DFT results

r2SCAN gives the (001) surface of Cs2PdH2 (space group Pnnm) (8.1 Å film) a conduction band minimum below the vacuum level of 1.1 eV.